DFT results

Y4GaTe3 (space group Cmmm); r2SCAN+rVV10; σ_abs/V for a small spherical nanoparticle in water at λ = 400–700 nm 17 μm²/μm³; σ_abs/V for a small spherical nanoparticle in water at λ = 700–1350 nm 10 μm²/μm³
MnNi2Zn2 (space group C2/m); r²SCAN; σ_abs/V for a small spherical nanoparticle in water at λ = 400–700 nm 17 μm²/μm³; σ_abs/V for a small spherical nanoparticle in water at λ = 700–1350 nm 6.3 μm²/μm³
cubic Ba₃AlO (space group Pm3̄m); r2SCAN+rVV10; σ_abs/V for a small spherical nanoparticle in water at λ = 400–700 nm 29 μm²/μm³; σ_abs/V for a small spherical nanoparticle in water at λ = 700–1350 nm 12 μm²/μm³
rhombohedral Sc₃Rh₄Bi (space group R3̄m); r²SCAN; σ_abs/V for a small spherical nanoparticle in water at λ = 400–700 nm 15 μm²/μm³; σ_abs/V for a small spherical nanoparticle in water at λ = 700–1350 nm 6.0 μm²/μm³
hexagonal CoIr₃ (space group P6₃/mmc); r²SCAN; σ_abs/V for a small spherical nanoparticle in water at λ = 400–700 nm 8.6 μm²/μm³; σ_abs/V for a small spherical nanoparticle in water at λ = 700–1350 nm 2.7 μm²/μm³
cubic GdCu₄Au (space group F4̄3m); r²SCAN; σ_abs/V for a small spherical nanoparticle in water at λ = 400–700 nm 16 μm²/μm³; σ_abs/V for a small spherical nanoparticle in water at λ = 700–1350 nm 9.0 μm²/μm³
orthorhombic MgCu₂Al₅ (space group Immm); r²SCAN; σ_abs/V for a small spherical nanoparticle in water at λ = 400–700 nm 6.3 μm²/μm³; σ_abs/V for a small spherical nanoparticle in water at λ = 700–1350 nm 2.2 μm²/μm³
SrAg3Ga2 (space group C2/m); r²SCAN; σ_abs/V for a small spherical nanoparticle in water at λ = 400–700 nm 33 μm²/μm³; σ_abs/V for a small spherical nanoparticle in water at λ = 700–1350 nm 3.4 μm²/μm³
tetragonal Sr₂MgIn₃Sn₄ (space group P4̄m2); r²SCAN; σ_abs/V for a small spherical nanoparticle in water at λ = 400–700 nm 12 μm²/μm³; σ_abs/V for a small spherical nanoparticle in water at λ = 700–1350 nm 5.1 μm²/μm³
Ni7Rh (space group Fm-3m); r²SCAN; σ_abs/V for a small spherical nanoparticle in water at λ = 400–700 nm 11 μm²/μm³; σ_abs/V for a small spherical nanoparticle in water at λ = 700–1350 nm 3.3 μm²/μm³
monoclinic Mg₈Ni₂In (space group C2/m); r²SCAN; σ_abs/V for a small spherical nanoparticle in water at λ = 400–700 nm 11 μm²/μm³; σ_abs/V for a small spherical nanoparticle in water at λ = 700–1350 nm 3.4 μm²/μm³
tetragonal Sc₃HfCu₂ (space group P4mm); r²SCAN; σ_abs/V for a small spherical nanoparticle in water at λ = 400–700 nm 22 μm²/μm³; σ_abs/V for a small spherical nanoparticle in water at λ = 700–1350 nm 6.5 μm²/μm³
tetragonal Ca₅MgZn (space group P4/mmm); r²SCAN; σ_abs/V for a small spherical nanoparticle in water at λ = 400–700 nm 53 μm²/μm³; σ_abs/V for a small spherical nanoparticle in water at λ = 700–1350 nm 6.0 μm²/μm³
rhombohedral Sc₄Ir₂Pd (space group R3̄m); r²SCAN; σ_abs/V for a small spherical nanoparticle in water at λ = 400–700 nm 18 μm²/μm³; σ_abs/V for a small spherical nanoparticle in water at λ = 700–1350 nm 5.5 μm²/μm³
monoclinic La₄Sn₅Si₂ (space group P2/m); r²SCAN; σ_abs/V for a small spherical nanoparticle in water at λ = 400–700 nm 16 μm²/μm³; σ_abs/V for a small spherical nanoparticle in water at λ = 700–1350 nm 5.4 μm²/μm³
rhombohedral La₅Y₃As₈ (space group R3̄m); r2SCAN+rVV10; σ_abs/V for a small spherical nanoparticle in water at λ = 400–700 nm 11 μm²/μm³; σ_abs/V for a small spherical nanoparticle in water at λ = 700–1350 nm 4.4 μm²/μm³
orthorhombic LaZn₂Al (space group Cmcm); r²SCAN; σ_abs/V for a small spherical nanoparticle in water at λ = 400–700 nm 12 μm²/μm³; σ_abs/V for a small spherical nanoparticle in water at λ = 700–1350 nm 3.4 μm²/μm³
tetragonal BaAuAlGe₂ (space group I4mm); r²SCAN; σ_abs/V for a small spherical nanoparticle in water at λ = 400–700 nm 19 μm²/μm³; σ_abs/V for a small spherical nanoparticle in water at λ = 700–1350 nm 5.5 μm²/μm³
orthorhombic CaMgSn (space group Pnma); r²SCAN; σ_abs/V for a small spherical nanoparticle in water at λ = 400–700 nm 9.4 μm²/μm³; σ_abs/V for a small spherical nanoparticle in water at λ = 700–1350 nm 1.0 μm²/μm³
orthorhombic Ta₇Mo (space group Cmmm); r²SCAN; σ_abs/V for a small spherical nanoparticle in water at λ = 400–700 nm 15 μm²/μm³; σ_abs/V for a small spherical nanoparticle in water at λ = 700–1350 nm 5.2 μm²/μm³
monoclinic Ho₂RhGe₂ (space group C2/m); r²SCAN; σ_abs/V for a small spherical nanoparticle in water at λ = 400–700 nm 15 μm²/μm³; σ_abs/V for a small spherical nanoparticle in water at λ = 700–1350 nm 6.3 μm²/μm³
Zn3SnSb3 (space group R-3); r2SCAN+rVV10; σ_abs/V for a small spherical nanoparticle in water at λ = 400–700 nm 10 μm²/μm³; σ_abs/V for a small spherical nanoparticle in water at λ = 700–1350 nm 4.8 μm²/μm³
tetragonal Ti₂Co₂Pt (space group P4/mbm); r²SCAN; σ_abs/V for a small spherical nanoparticle in water at λ = 400–700 nm 9.1 μm²/μm³; σ_abs/V for a small spherical nanoparticle in water at λ = 700–1350 nm 3.9 μm²/μm³
monoclinic PdAu₄Zn (space group C2/m); r²SCAN; σ_abs/V for a small spherical nanoparticle in water at λ = 400–700 nm 25 μm²/μm³; σ_abs/V for a small spherical nanoparticle in water at λ = 700–1350 nm 4.0 μm²/μm³
tetragonal BaPt₃Ga₄ (space group P4/mmm); r²SCAN; σ_abs/V for a small spherical nanoparticle in water at λ = 400–700 nm 23 μm²/μm³; σ_abs/V for a small spherical nanoparticle in water at λ = 700–1350 nm 4.3 μm²/μm³
orthorhombic Ag₂GaAl (space group Pmm2); r²SCAN; σ_abs/V for a small spherical nanoparticle in water at λ = 400–700 nm 8.6 μm²/μm³; σ_abs/V for a small spherical nanoparticle in water at λ = 700–1350 nm 2.7 μm²/μm³
AgNi5Te8 (space group F-43m); r²SCAN; σ_abs/V for a small spherical nanoparticle in water at λ = 400–700 nm 25 μm²/μm³; σ_abs/V for a small spherical nanoparticle in water at λ = 700–1350 nm 6.7 μm²/μm³
cubic YZrIr₄ (space group F4̄3m); r²SCAN; σ_abs/V for a small spherical nanoparticle in water at λ = 400–700 nm 8.8 μm²/μm³; σ_abs/V for a small spherical nanoparticle in water at λ = 700–1350 nm 3.0 μm²/μm³
monoclinic Y₃Cu₂Sn₄ (space group C2/m); r²SCAN; σ_abs/V for a small spherical nanoparticle in water at λ = 400–700 nm 12 μm²/μm³; σ_abs/V for a small spherical nanoparticle in water at λ = 700–1350 nm 4.7 μm²/μm³
tetragonal ZrPd₅In₄ (space group P4/mmm); r²SCAN; σ_abs/V for a small spherical nanoparticle in water at λ = 400–700 nm 23 μm²/μm³; σ_abs/V for a small spherical nanoparticle in water at λ = 700–1350 nm 5.4 μm²/μm³
tetragonal ScRuZn (space group I4mm); r²SCAN; σ_abs/V for a small spherical nanoparticle in water at λ = 400–700 nm 9.5 μm²/μm³; σ_abs/V for a small spherical nanoparticle in water at λ = 700–1350 nm 4.2 μm²/μm³
tetragonal PdPt₂Cu₉ (space group P4/mmm); r²SCAN; σ_abs/V for a small spherical nanoparticle in water at λ = 400–700 nm 19 μm²/μm³; σ_abs/V for a small spherical nanoparticle in water at λ = 700–1350 nm 4.7 μm²/μm³